Y9Zn2Ga (No. 65) | DFT-PBEsol | electronic density of states near the Fermi level (within about 0.4 eV) 1.215 states/eV per atom | Hill-averaged shear modulus GH 28.03 GPa | polycrystalline Young's modulus (Hill) 70.55 GPa | largest normal-mode wavenumber at the simulation cell's Brillouin-zone center 165.3 cm⁻¹ | formation energy referenced to the P4/mmm phases of Y3Zn and Y3Ga -0.814 meV/atom | Poisson's ratio (Voigt–Reuss–Hill average) 0.259